chalcopyrite As₂SiZn, bands: r2scan, direction: fastest, kelvin: 300, field: 100, length: 50 by Monte Carlo on r2SCAN's valleys -> MC-simulated electron mobility μn along the applied field 220 cm² V⁻¹ s⁻¹
SnGeO3 in R-3 by ensemble Monte Carlo (on r2SCAN's valleys corrected by HSE06) (remark: with couplings borrowed from higher states) -> MC-simulated electron mobility μn along the applied field 33 cm² V⁻¹ s⁻¹, average energy per electron in an electric field of 100 kV/cm 0.043 eV, average electron transit velocity for the first 50 nm traveled in a 100 kV/cm field 0.28 10⁷ cm/s, electron drift velocity vd at E = 100 kV/cm 0.28 10⁷ cm/s
Cu2SiSe3 in Cc, bands: hse06, direction: fastest, kelvin: 300, field: 20, length: 50, mass: 0.25 by ensemble Monte Carlo (on r2SCAN's valleys corrected by HSE06, with an input set by hand) (remark: with an input chosen by hand) -> MC-simulated electron mobility μn along the applied field 620 cm² V⁻¹ s⁻¹
tetragonal Ga₄GeSb₂Te in I4̄2m, bands: hse06, direction: fastest, kelvin: 300, field: 100, length: 50 by ensemble Monte Carlo (on r2SCAN's valleys corrected by HSE06) -> MC-simulated electron mobility μn along the applied field 7700 cm² V⁻¹ s⁻¹
trigonal Ag₂AlGaO₄ in P3̄m1 by ensemble Monte Carlo (on r2SCAN's valleys corrected by HSE06) -> MC-simulated electron mobility μn along the applied field 390 cm² V⁻¹ s⁻¹, average energy per electron in an electric field of 300 kV/cm 0.371 eV, average electron transit velocity for the first 50 nm traveled in a 300 kV/cm field 2.41 10⁷ cm/s, electron drift velocity vd at E = 300 kV/cm 2.34 10⁷ cm/s
orthorhombic O₅SiZn₂ in Imm2 by ensemble Monte Carlo (on r2SCAN's valleys corrected by HSE06) -> MC-simulated electron mobility μn along the applied field 70 cm² V⁻¹ s⁻¹, average energy per electron in an electric field of 300 kV/cm 0.078 eV, average electron transit velocity for the first 50 nm traveled in a 300 kV/cm field 1.095 10⁷ cm/s, electron drift velocity vd at E = 300 kV/cm 1.12 10⁷ cm/s
CuAu-ordered Ga₀.₅Al₀.₅As, bands: hse06, direction: fastest, kelvin: 300, field: 100, length: 50 by ensemble Monte Carlo (on r2SCAN's valleys corrected by HSE06) -> MC-simulated electron mobility μn along the applied field 1700 cm² V⁻¹ s⁻¹